Computed values

compound & space group & system & functional & elastic-constant Debye temperature T$_D$ [K] \\
\hline
HfZr$_2$Ru$_4$Ge$_4$ & Immm, no. 71 & - & DFT (r2SCAN) & 366.4 \\
SrPbSSe & R3m, no. 160 & - & DFT (PBEsol) & 240.7 \\
La$_3$Ru$_2$Pb$_3$ & C2/m, no. 12 & - & DFT (r2SCAN) & 188.3 \\
PdZn$_4$ & Immm, no. 71 & in the unit cell of PdCu$_4$ & DFT (r2SCAN) & 341.3 \\
FrNa2Ag3Sb2 & R-3m & - & DFT (PBEsol) & 133.2 \\
Ga$_2$AlN$_3$ & C222, no. 21 & - & PET-OMat-S (machine-learned potential) & 690.0 \\
CaOF & C2/m, no. 12 & - & DFT (r2SCAN) & 530.4 \\
Li$_2$BaCrO$_4$ & I$\bar{4}$2m, no. 121 & - & DFT (r2SCAN) & 381.3 \\
TaNb$_2$Cr$_4$Mo & Pmmm, no. 47 & - & DFT (r2SCAN) & 393.7 \\
PbTaNO$_2$ & P4/mmm, no. 123 & in the unit cell of BaTaNO$_2$ & DFT (PBEsol) & 434.6 \\
Sc6Se5 & C2/m & - & DFT (r2SCAN) & 341.5 \\
TiOsFeAl & F$\bar{4}$3m, no. 216 & - & DFT (PBEsol) & 458.6 \\